GaAs (F-43m), antisite defect Ga_As in the Ga-type core of the 90° Lomer dislocation, Burgers vector 1/2⟨110⟩, line along ⟨110⟩, glide plane (001), core structure: 5/7 ring, one defect per 16.0 Å of line / r2SCAN (remark: the crystal between the cell's cores is strongly sheared) / distance from Ga to its nearest atom (at the core, charge 0): 2.39 Å / Löwdin charge of Ga (at the core, charge 0): -0.13 e / distance of its best site from the core's centre (charge 0): 5.7 Å / excess Voronoi volume of its best site in the clean core (charge 0): -0.9 %